First-principles data

Task: estimate the PBE0-D3(BJ)//ωB97X-D3(BJ) result for the gas-phase dissociative electron attachment e⁻ + FeMe → Fe + CH3⁻ (remark: not checked against measurements).
Answer: thermochemical threshold at 0 K 2.00 eV

Task: estimate the B2GP-PLYP-D3(BJ)//ωB97X-D3(BJ) result for the reaction LaOCl(g) + e⁻ → LaO⁻(g) + Cl(g) (remark: not checked against measurements).
Answer: thermochemical threshold at 0 K 3.95 eV